Within PBE, the (010) facet of monoclinic TiIrSi2 (P21/m, #11) (slab thickness = 6.0 Å) is found to have a density of states within about 0.2 eV of the Fermi energy of 0.669 states/eV per atom.
tetragonal ordered Ba0.5Sr0.5Si2 (I-4m2, #119) was studied in vdW-DF-cx, where its density of states within about 0.2 eV of the Fermi energy equals 0.287 states/eV per atom.